DFT results

At the HSE06 ΔSCF on r²SCAN+rVV10 geometries level, a C atom (in C2H5Zn; bonded to 2 H, C and Zn) of reacted ZnEt2 (split into C2H5Zn (on O) and C2H5 (on In)) on bare amorphous InGaZnO4 substrate (θ = 0.86 nm⁻²) (remark: not checked against measurements; one small patch, and a learned potential made the glass; other products may be lower) shows a core-level C 1s binding-energy shift (relative to C bonded to 2 H, C and Zn in gaseous ZnEt2) of -0.64 eV.
According to optB88-vdW//rev-vdW-DF2, the surface reaction Ru(C2H5)(CO)_ads → Ru(CO)_ads + C2H5_ads over Ru(10-11) (remark: this method puts whole depositions too far uphill) has a ΔE_rxn (species adsorbed separately) of -0.10 eV.